First-principles data

A Ta atom (bonded to 5 N at 2.15 to 2.30 Å and 1 Al at 2.71 Å; in the electrode's outer plane) in a stack of non-crystalline Al<sub>2</sub>O<sub>3</sub> confined between the (001) faces of two TaN electrodes was studied in DFT (r2SCAN) (remark: one small model of the interface; the stack has a lower, rebuilt form), where its q<sub>Bader</sub>(Ta) in the ground state equals 1.55 e. A surface Ta atom (bonded to 5 N, and to N of the adsorbate; 0.5 Å below the adsorbate-free surface's top heavy atom; one of 3 alike) beside intact adsorbed benzotriazole on structurally distorted (100)-oriented cubic TaN with a bare surface (surface coverage 0.65 nm⁻²) was studied in r2SCAN on r2SCAN+rVV10 geometries (remark: the thin slab distorts; the surface is metastable, as it has a lower form), where its ground-state q<sub>Bader</sub>(Ta) equals 1.97 e, its q<sub>Bader</sub>(Ta) with the core hole (hole charge included) equals 1.49 e and its max–min spread in initial-state Ta 4f7/2 chemical shifts among like atoms equals 0.28 eV. Ta on Si's site in Ti3SiC2 [P63/mmc] was studied in DFT (r2SCAN), where its q<sub>Bader</sub>(Ta) equals -0.16 e, its local magnetic moment on Ta equals 0.11 μ_B, its Ω<sub>rel</sub> equals 6.0 Å3, its minimum Ta-Ti distance equals 2.76 Å and its minimum Ta-Si distance equals 2.89 Å. Within DFT (r2SCAN), an extra Ta atom in organosilicate glass (SiCOH) with CH2 as a quarter of its bridges (charge +3, mean over cells' lowest sites) (remark: the glass is a bond-switching model) is found to have a QTAIM charge of Ta of 2.58 e and a total spin moment of the cell of 0.0 μ_B. Within r2SCAN on r2SCAN+rVV10 geometries, a surface Ta atom (bonded to 9 Ta, and to O and N of the adsorbate; 0.2 Å above the adsorbate-free surface's top heavy atom) beside reacted NO (split into N (on Ta) and O (on Ta)) on bare Ta(110) (coverage 0.81 per nm²) (remark: other products may be lower) is found to have a ground-state q<sub>Bader</sub>(Ta) of 0.79 e and a q<sub>Bader</sub>(Ta) with the core hole (hole charge included) of 0.19 e. one Ta atom on free-standing monolayer 1H-MoTe2 with O in place of one Te of the upper face (where it lands from below) was studied in r2SCAN+rVV10, where its QTAIM charge of Ta equals 0.64 e, its Hirshfeld spin moment of Ta equals 2.73 μ_B, its total spin moment of the cell equals 5 μ_B, its minimum Ta–Te distance equals 2.66 Å and its minimum Ta–Mo distance equals 3.33 Å. A complex of a Ta atom occupying a Mo lattice site and a N atom occupying a S lattice site in 2H-molybdenum disulfide (2H polytype, at the measured lattice, charge 0, atom: Ta with 1 N at 2.02 Å and 5 S at 2.45 to 2.49 Å, part of the defect) was studied in DFT (r2SCAN), where its Ta Bader charge q (ground state) equals 1.88 e. amorphous Ti<sub>35</sub>Al<sub>15</sub>N<sub>50</sub> with one added Ta atom (atom relaxed after insertion at the largest voids, unweighted mean over sites) was studied in DFT (r2SCAN) (remark: a learned potential made the glass), where its Bader partial charge of tantalum at rest, not at the saddle point equals 1.99 e, its V<sub>B</sub>(Ta), relaxed site equals 12.8 Å3, its magnetic moment on Ta at its relaxed site equals 0 μ_B and its minimum interatomic distance to Ta at its resting site equals 1.98 Å. Within DFT (r2SCAN), Ta migration by the interstitial mechanism in ZrC [Fm-3m] is found to have a net Bader charge of the Ta atom in the transition state of 1.27 e, a magnetic moment of Ta at the transition state of 0 μ_B, a relaxation volume ΔV<sub>rel</sub> at the transition state of 28.5 Å3, a shortest Ta–C separation in the transition-state geometry of 2.00 Å and a shortest Ta–Zr separation in the transition-state geometry of 2.29 Å. A Ta atom (in C8H24N4Ta; bonded to 4 N, and to N of the surface) of the adsorbed product of the step N-H* + Ta(NMe2)5 → N-Ta(NMe2)4* + HNMe2 on (111) surface of TiN with a full NH overlayer where the next nitrogen layer would lie (surface coverage 1.08 nm⁻²) was studied in r2SCAN on r2SCAN+rVV10 geometries (remark: an idealized termination; the product may have lower forms), where its ground-state q<sub>Bader</sub>(Ta) equals 2.54 e, its q<sub>Bader</sub>(Ta) with the core hole (hole charge included) equals 2.17 e and its Bader electrons gained by the adsorbate upon core-hole creation (overestimates the charge transfer) equals 0.96. Within r2SCAN on r2SCAN+rVV10 geometries, a Ta atom (bonded to 4 N, and to O of the surface) of intact adsorbed Ta(NtBu)(NEt2)3 on a-Al<sub>2</sub>O<sub>3</sub> functionalized with OH at 7.2 groups/nm² (surface coverage 0.45 nm⁻²) (remark: one small patch, and a learned potential made the glass; the surface is metastable, as it has a lower form; at best metastable, as a reacted form is lower) is found to have a ground-state q<sub>Bader</sub>(Ta) of 2.51 e, a q<sub>Bader</sub>(Ta) with the core hole (hole charge included) of 2.25 e and a Bader electrons gained by the adsorbate upon core-hole creation (overestimates the charge transfer) of 0.12. Within r2SCAN on r2SCAN+rVV10 geometries, a Ta atom (bonded to 5 N, and to O of the surface) of intact adsorbed Ta(NMe2)5 on bare monoclinic HfO2(-111) (coverage 0.76 per nm²) (remark: partly dissociated, with a bond stretched by over 18%) is found to have a ground-state q<sub>Bader</sub>(Ta) of 2.66 e, a q<sub>Bader</sub>(Ta) with the core hole (hole charge included) of 2.38 e and a Bader electrons gained by the adsorbate upon core-hole creation (overestimates the charge transfer) of 0.28.